First-principles data

[r2SCAN meta-GGA] Ni₉GeSb₂ (space group #123): heat of formation = -0.13 eV atom⁻¹
[r2SCAN-L] Hg3Zn2SeTe4 (space group Imm2) (remark: doubtful: it includes the strain energy of another functional's geometry): heat of formation = -0.29 eV atom⁻¹
[MS-PBEl] LaPdSn (space group Pnma) (remark: doubtful: it includes the strain energy of another functional's geometry): heat of formation = -1.00 eV atom⁻¹
[PET-OMat-S (machine-learned potential)] ZnN₆ (space group #5): heat of formation = 0.29 eV atom⁻¹; vs lab value: ZnN6 (phase not stated): formation enthalpy = 0.322 eV/atom (298.15 K)